Calculations on Ni<sub>4</sub>GaSb<sub>12</sub> (Im-3, No. 204) with r2SCAN yield a D(E<sub>F</sub>) with spin-orbit interaction of 0.55 per eV per atom. With r2SCAN, we obtain for La<sub>3</sub>Ir<sub>2</sub>Si<sub>3</sub> (Cmcm, No. 63) a D(E<sub>F</sub>) with spin-orbit interaction of 0.65 per eV per atom and a binding energy per atom relative to free atoms (SOC included) of 5.72 eV atom⁻¹. With r2SCAN, we obtain for Ca<sub>2</sub>Pt<sub>4</sub>Sn<sub>3</sub> (Cmce, No. 64) a D(E<sub>F</sub>) with spin-orbit interaction of 0.44 per eV per atom. Calculations on Ni<sub>2</sub>Bi<sub>3</sub> (R-3c, No. 167) with r2SCAN yield a D(E<sub>F</sub>) with spin-orbit interaction of 0.54 per eV per atom. Calculations on CoPt<sub>2</sub>O<sub>6</sub> (P-31m, No. 162) with r2SCAN+U yield a D(E<sub>F</sub>) with spin-orbit interaction of 0.28 per eV per atom. With r2SCAN, we obtain for HfFe<sub>6</sub>Ge<sub>4</sub>Si<sub>2</sub> (P6/mmm, No. 191) a D(E<sub>F</sub>) with spin-orbit interaction of 0.30 per eV per atom. With r2SCAN, we obtain for Th<sub>2</sub>Cu (I4/mcm, No. 140) a D(E<sub>F</sub>) with spin-orbit interaction of 1.10 per eV per atom. With r2SCAN, we obtain for HfVGe (I4/mmm, No. 139) a D(E<sub>F</sub>) with spin-orbit interaction of 0.33 per eV per atom. With r2SCAN, we obtain for WMo<sub>5</sub>Rh<sub>6</sub> (Cmmm, No. 65) a D(E<sub>F</sub>) with spin-orbit interaction of 0.48 per eV per atom. With r2SCAN+rVV10, we obtain for TlCuTe (P-6m2) a D(E<sub>F</sub>) with spin-orbit interaction of 0.14 per eV per atom. Calculations on CaAu<sub>2</sub>Ge (Pnma, No. 62) with r2SCAN yield a D(E<sub>F</sub>) with spin-orbit interaction of 0.44 per eV per atom. Calculations on Ce2MnCoSb2O2 (Pm) with r2SCAN yield a D(E<sub>F</sub>) with spin-orbit interaction of 0.65 per eV per atom. With r2SCAN, we obtain for PdAu6Al2 (C2/m) a D(E<sub>F</sub>) with spin-orbit interaction of 0.31 per eV per atom. With r2SCAN, we obtain for RhPdPt (P3m1, No. 156) a D(E<sub>F</sub>) with spin-orbit interaction of 1.31 per eV per atom. Calculations on Ba<sub>7</sub>Ta<sub>2</sub>Nb<sub>4</sub>O<sub>21</sub> (R-3m, No. 166) with r2SCAN yield a D(E<sub>F</sub>) with spin-orbit interaction of 0.14 per eV per atom. Calculations on Ti3Pd4Sn (Pmma) with r2SCAN yield a D(E<sub>F</sub>) with spin-orbit interaction of 0.82 per eV per atom. Calculations on AgTeBr<sub>4</sub> (Cccm, No. 66) with r2SCAN+rVV10 yield a D(E<sub>F</sub>) with spin-orbit interaction of 0.16 per eV per atom. With r2SCAN+rVV10, we obtain for La<sub>2</sub>BiSe (R-3m, No. 166) a D(E<sub>F</sub>) with spin-orbit interaction of 0.49 per eV per atom. With r2SCAN, we obtain for La<sub>3</sub>Pt<sub>2</sub>P<sub>4</sub> (C2/m, No. 12) a D(E<sub>F</sub>) with spin-orbit interaction of 0.43 per eV per atom and a binding energy per atom relative to free atoms (SOC included) of 5.31 eV atom⁻¹. Calculations on Ce<sub>3</sub>Pb<sub>5</sub>Sn<sub>2</sub> (Cmmm, No. 65) with r2SCAN yield a D(E<sub>F</sub>) with spin-orbit interaction of 0.52 per eV per atom. With r2SCAN, we obtain for Sc<sub>2</sub>Pt<sub>2</sub>Zn (Immm, No. 71) a D(E<sub>F</sub>) with spin-orbit interaction of 0.71 per eV per atom and a binding energy per atom relative to free atoms (SOC included) of 5.04 eV atom⁻¹. With r2SCAN, we obtain for La2MgRh4Sb3 (P-4m2) a D(E<sub>F</sub>) with spin-orbit interaction of 0.54 per eV per atom. With r2SCAN+rVV10, we obtain for TlCr<sub>2</sub>Te<sub>4</sub> (R-3m, No. 166) a D(E<sub>F</sub>) with spin-orbit interaction of 0.27 per eV per atom. Calculations on Ag<sub>3</sub>Au (Pmmm, No. 47) with r2SCAN yield a D(E<sub>F</sub>) with spin-orbit interaction of 0.27 per eV per atom.